Calculated properties

amorphous HfO2 surface with OH at an areal density of 6.7 nm⁻², surface Hf atom (bonded to 6 O, and to F of the adsorbate; 3.1 Å below the adsorbate-free surface's top heavy atom) beside intact adsorbed XeF2, coverage 0.84 per nm² by r²SCAN on r²SCAN+rVV10 geometries (remark: one small patch, and a learned potential made the glass; at best metastable, as a reacted form is lower) => ground-state q_Bader(Hf) 2.66 e, Bader charge on core-ionised Hf, counting the hole's positive charge 2.81 e
α-quartz SiO2 [P3221], Hf on Si's site next to interstitial F, charge -1, atom: Hf with 4 O at 1.95 to 2.00 Å and 1 F at 2.00 Å, part of the defect by r2SCAN => Hf Bader charge q (ground state) 2.64 e